According to harmonic transition-state theory on optB88-vdW//rev-vdW-DF2, the reaction Ru(dmpd)2* → Ru(dmpd)* + dmpd* on Ru(0001) precovered with 5.0 H per nm² (1.59 nm² cell, dmpd: 2,4-dimethylpentadienyl) (remark: the same calculation in rev-vdW-DF2 missed its lab check on clean surfaces' barriers; the barrier may be far too high, as the path may not begin at the reactant's lowest pose; the search may have missed a lower arrangement of the layer; any barrier to entering the layer is left out; DFT didn't follow the whole path; the saddle is mainly another motion than the bond's breaking; may be too fast, as any rise to the separated fragments isn't counted) has a log10 of the reaction probability per collision from the gas (300 °C, if the layer doesn't block it) of -0.2. At the harmonic transition-state theory on optB88-vdW//rev-vdW-DF2 level, the reaction MoCp(CO)2(NO)* → Mo(CO)2(NO)* + (Cp)* on Mo(110) precovered with 11.4 O per nm² (1.75 nm² cell) (remark: the same calculation in rev-vdW-DF2 missed its lab check on clean surfaces' barriers; the layer has a lower arrangement that the search missed; the layer rearranges into a higher form than its reference, and a lower one may exist; may be too fast, as any rise to the separated fragments isn't counted) shows a log10 of the reaction probability per collision from the gas (300 °C, if the layer doesn't block it) of -9.6.